DFT results

crystal	case	functional	S 3p character of the vertically ionized orbital [%]	Sb 5p character of the vertically ionized orbital [%]	Sb 5s character of the vertically ionized orbital [%]	r.m.s. radius of the orbital that loses an electron on vertical ionisation [Å]
gaseous Sb(SMe)3	name: tris(methanethiolato)antimony	ωB97M-V//ωB97X-D3(BJ)	66	20	8	2.4